{"compound": "Sr2CeSnO6", "space_group": "P4/mmm", "method": "PBEsol+U", "calculated bandgap [eV]": 3.0}
{"compound": "GeSi7", "space_group": "R3", "system": "In_Ge defect, 1-in-4 replacement", "method": "PBEsol", "DOS within ~0.4 eV of E_F [states/eV per atom]": 0.160}
{"compound": "ScInN2", "space_group": "P2/m", "system": "V_In^{0} defect (site 2 of 2), 24 atoms per supercell, pure elements as reference", "method": "PET-OMat-S (machine-learned potential)", "E_f [eV]": 4.3}
{"compound": "SnPbO2", "space_group": "P4/nmm", "method": "r²SCAN", "calculated largest eigenvalue gap in the neighborhood of the Fermi level [eV]": 0.804, "calculated electronic gap between occupied and empty levels [eV]": 0.804}
{"compound": "CaPbTe2", "space_group": "R-3m", "system": "(11-20) surface, 4.5 Å film", "method": "PBEsol", "ionization potential (IP) [eV]": 5.1}
{"compound": "Na2Be2O3", "space_group": "P21/c", "method": "r²SCAN+D3(BJ)", "calculated smallest direct gap [eV]": 5.282}
{"compound": "Co2Au2In3Al3", "space_group": "Pm", "method": "PBE", "lattice parameter a [Å]": 5.386, "cell length b [Å]": 4.332, "unit-cell edge length c [Å]": 7.732, "mass per unit volume [g/cc]": 8.628, "mean nearest-neighbour (NN) spacing [Å]": 2.564, "lattice parameter β (conventional cell) [deg]": 90.63}
{"compound": "SnGe2", "space_group": "P-3m1", "system": "(11-20) slab, 6.4 Å layer with hydrogen surface passivation", "method": "PBE", "calculated bandgap [eV]": 0.9}
{"compound": "W2S3Se", "space_group": "Cm", "system": "2D sheet, thickness 1 layer", "method": "r²SCAN", "remark": "doubtful", "E_vac − E_CBM [eV]": 3.5}
{"compound": "SrPtAs", "space_group": "P63/mmc", "method": "revPBE", "remark": "doubtful: it includes the strain energy of another functional's geometry", "ΔE_f [eV/atom]": -1.0}
{"compound": "zinc metastannate", "space_group": "C2/m", "method": "SCAN", "effective mass of electrons [m0]": 0.24}
{"compound": "Sn2GeSiO8", "space_group": "Pmmm", "method": "MACE-MPA-0 (machine-learned potential)", "volume [Å^3/atom]": 11}